hybrid DFT (HSE06) predicts that Mn on W's site beside O on Se's site in free-standing monolayer 2H-WSe2 (remark: such sites, shapes and spins missed their lab check) has a distance from the Mn atom to its nearest neighbour, O (charge +1) of 2.00 Å, a Bader charge of the Mn atom (charge +1) of 1.09 e, a distance from the O atom to its nearest neighbour, Mn (charge +1) of 2.00 Å, a Bader charge of the O atom (charge +1) of -1.15 e, a distance from the Mn atom to its nearest neighbour, O (charge 0) of 2.33 Å and a Bader charge of the Mn atom (charge 0) of 1.10 e. DFT (r2SCAN) predicts that Mn on Ta's site in ferroelectric LiTaO3 in R3c (remark: this charge state isn't settled) has a distance from the Mn atom to its nearest neighbour, O (charge +1) of 1.70 Å and a displacement of the Mn atom from the lattice site (charge +1) of 0.07 Å. hybrid DFT (HSE06) gives a Mn-for-Hf substitution in HfZrO4 in P2_1 (alloy with ordered site occupancies) a distance from the Mn atom to its nearest neighbour, O (charge -1) of 1.91 Å, a displacement of the Mn atom from the lattice site (charge -1) of 0.24 Å, a distance from the Mn atom to its nearest neighbour, O (charge -2) of 2.07 Å and a displacement of the Mn atom from the lattice site (charge -2) of 0.12 Å.